RbCdInI₄Br₂ (C2) | hybrid DFT (HSE06) | shortest I nearest-neighbour distance 2.914 Å | d_max from I to its first coordination shell 3.003 Å
CoI₃ (C2/m) | r²SCAN+rVV10 | shortest I nearest-neighbour distance 2.588 Å | d_max from I to its first coordination shell 2.599 Å
bismuth selenoiodide (P2₁/m) | r²SCAN+D3(BJ) | shortest I nearest-neighbour distance 3.244 Å | d_max from I to its first coordination shell 3.319 Å
ordered InBr₀.₈I₀.₂ (C2/m) | DFT (r2SCAN) | shortest I nearest-neighbour distance 3.457 Å | d_max from I to its first coordination shell 3.493 Å
CdI₃ (C2) | DFT (r2SCAN) | shortest I nearest-neighbour distance 2.817 Å | d_max from I to its first coordination shell 2.938 Å
PtI₂Br (C2/c) | hybrid DFT (HSE06) | shortest I nearest-neighbour distance 2.610 Å | d_max from I to its first coordination shell 3.407 Å